amorphous In-Zn-O with In:Zn = 2:1, nearest metal to an H on metal at an O vacancy holding one H (charge +1); r2SCAN (remark: such values missed their lab check; a learned potential made the glass; some sites include a lasting rearrangement of the glass); zinc-67 quadrupolar coupling magnitude C_Q averaged across 7 sites where the atom is zinc: 24.8 MHz; min abs(C_Q) of ⁶⁷Zn over 7 sites where the atom is Zn: 15.6 MHz; maximum absolute nuclear quadrupole coupling constant C_Q of zinc-67 among 7 sites where that atom is zinc: 34.9 MHz; SD (1σ) of abs(C_Q) for ⁶⁷Zn over 7 Zn sites: 7.5 MHz
amorphous InGaZnO4 of low density (4.75 g/cm³), nearest metal to an H on metal at an O vacancy holding one H (charge -1; with two electrons trapped on metals); r2SCAN (remark: such values missed their lab check; a learned potential made the glass; some sites may ionize in a larger cell; most sites are probably less stable than at charge +1); zinc-67 quadrupolar coupling magnitude C_Q averaged across 5 sites where the atom is zinc: 31.5 MHz; min abs(C_Q) of ⁶⁷Zn over 5 sites where the atom is Zn: 18.3 MHz; maximum absolute nuclear quadrupole coupling constant C_Q of zinc-67 among 5 sites where that atom is zinc: 51.8 MHz; SD (1σ) of abs(C_Q) for ⁶⁷Zn over 5 Zn sites: 13.3 MHz